DFT results

Formula; System; Theory; Remark; Thermodynamic charge transition level ε(+2/0) relative to the valence band maximum of monolayer WSe₂ [eV]; (+2/0) transition level below the conduction band minimum of monolayer WSe₂ [eV]; E(+2/0) − EV, with EV of amorphous Al₂O₃ [eV]; Trap depth below the conduction band of amorphous Al₂O₃, +2/0 transition [eV]
O vacancy near the interface of amorphous Al₂O₃ on monolayer WSe₂; 4.3 Å from interface 2 in a-Al₂O₃, coordinated by 3 Al; HSE06+D3(BJ); "one site in one model; one charge is only metastable; the glass itself may hold the carrier; includes a wider rearrangement of the stack; the defect moves or rebonds away from this site; not converged with the cell's size; a lower structure may be missing; this method missed its lab check"; 2.12; -0.38; 4.41; 1.03